orthorhombic Cu$_{2}$InSn (Amm2) | r²SCAN | maximum ρλ over the transport axes: 12.1 ×10⁻¹⁶ Ω m²
rhombohedral hafnium(IV) nitride (Hf$_{3}$N$_{4}$) (R-3m) | r²SCAN | band-gap shift per unit pressure: -10.0 meV/GPa | calculated volume deformation potential of the band gap a$_{V}$: 2.18 eV | calculated derivative of the smallest direct gap with respect to ln V: 3.19 eV | modulus of hydrostatic compression: 219 GPa [experimental value: Hf3N4 (cubic (c-Hf3N4), I-43d): bulk modulus = 227 GPa]
HfZrS (P3m1) | r²SCAN | N(E$_{F}$): 0.28 per eV per atom
MgFe4(PO4)4 (P-1) | r2SCAN+U | hole effective mass along [1−10]: 44 m0
monoclinic TlCr$_{3}$O$_{8}$ (C2/m) | r2SCAN+U | ΔE to next VB (same spin): 0.04 eV
monoclinic Li$_{2}$MgUTe$_{4}$ (P2/m) | r2SCAN+rVV10 | first-neighbor distance r(Li–Te): 2.98 Å | first-neighbor distance r(Mg–Te): 2.98 Å | first-neighbor distance r(U–Te): 3.02 Å
orthorhombic Sb(SO$_{4}$)F$_{3}$ (P2$_{1}$2$_{1}$2$_{1}$) | r2SCAN+rVV10 | volume: 13.3 Å³ per atom
tetragonal Zn$_{2}$In$_{2}$Bi (P4/mbm) | r²SCAN | real relative permittivity (n² − k²) at 633 nm: -35 | optical dielectric constant (imaginary part, 633 nm): 25
monoclinic Li$_{5}$MgAu$_{6}$ (P2/m) | r²SCAN | volume-normalised absorption cross-section of a small spherical particle in water over 400–700 nm: 14 μm²/μm³ | volume-normalised absorption cross-section of a small spherical particle in water over 700–1350 nm: 2.9 μm²/μm³
monoclinic manganese chromate (MnCrO$_{4}$) (C2/m) | r2SCAN+U shifted to the HSE06 gap | long-wavelength index of refraction: 2.37 | high-frequency dielectric constant: 5.60 | index of refraction at 589 nm: 2.68 | optical birefringence (λ → ∞): 0.067 | birefringence Δn at 589 nm: 0.287 | optical absorption edge at 1 μm⁻¹ (direct transitions only): 2.40 eV
cubic Cs$_{4}$KCd$_{3}$F$_{12}$ (Im-3m) | r²SCAN | N(E$_{F}$): 0.31 per eV per atom
CoPtS4 (P2/m) | r2SCAN+rVV10 | elastic stiffness constant C$_{11}$: 70.1 GPa | elastic stiffness constant C$_{12}$: 28.1 GPa | elastic stiffness constant C$_{13}$: 30.6 GPa | elastic stiffness constant C$_{22}$: 218 GPa | elastic stiffness constant C$_{23}$: 75.8 GPa | elastic stiffness constant C$_{33}$: 230 GPa
rhombohedral Cu$_{3}$Cr$_{3}$Te$_{8}$ (R-3m) | r²SCAN | volume: 24.9 Å³ per atom
TiF4 (P-1) | r2SCAN+rVV10 shifted to the HSE06 gap | index of refraction at 589 nm along a principal axis tilted 45° from a: 1.59 | index of refraction at 589 nm for light polarized 13° from the c-axis: 1.61 | index of refraction at 23° to the b-axis for a wavelength of 589 nm: 1.67
monoclinic Ti$_{3}$TaW (C2/m) | r²SCAN | CIE L*: 77 | redness (a*): 1 | b*: 4 | chroma C*: 4
tetragonal Sr$_{2}$Pt$_{3}$AgGa$_{4}$ (P-4m2) | r²SCAN | elastic shear modulus: 22.6 GPa | modulus of elasticity: 62.8 GPa | Poisson ratio (ν): 0.39 | density: 9.43 g cm⁻³ | modulus of hydrostatic compression: 96.0 GPa | Ranganathan–Ostoja-Starzewski anisotropy index: 1.3